Calculated properties

With PBE+D3, we obtain for the (110) surface of CsCl-type LiAg in Pm-3m (17.6 Å film) a work function Φ of 3.46 eV. With PBEsol, we obtain for trigonal AlIn2B3N6 in P31m, trigonal an ω_max(Γ) of the simulation cell of 1093 1/cm and a directional harmonic mean hole mass ⟨1/mh*⟩⁻¹ of 0.663 m0. With vdW-DF-C09, we obtain for neutral v_S (next to 3 Ta) in hexagonal TaMoS4 (tantalum molybdenum sulfide) in P-6m2, hexagonal (24-atom supercell, referenced to the pure elements) (remark: doubtful: it includes the strain energy of another functional's geometry) a defect formation energy of 3.44 eV. With LDA, we obtain for P_Si (site 6 of 9) in trigonal ordered Ge0.25Si0.75 in P3m1, trigonal (11.1% P doping) (remark: doubtful) a total magnetic moment per cell of 0.131 Bohr magnetons and a largest on-site spin moment of 0.055 Bohr magnetons.